Simulation summary

[r²SCAN with the coupling to phonons] NdB (Cmcm, #63): electronic heat capacity coefficient γel (r2SCAN functional) = 5.24 mJ/(mol K²)
[r²SCAN with the coupling to phonons] gamma''-NbNi3: electronic heat capacity coefficient γel (r2SCAN functional) = 4.26 mJ/(mol K²)
[r²SCAN with the coupling to phonons] Sc6AsSe5 (C2/m, #12): electronic heat capacity coefficient γel (r2SCAN functional) = 19.86 mJ/(mol K²)
[r²SCAN with the coupling to phonons] Sr2CaSn2N2 (P21/m, #11): electronic heat capacity coefficient γel (r2SCAN functional) = 3.79 mJ/(mol K²)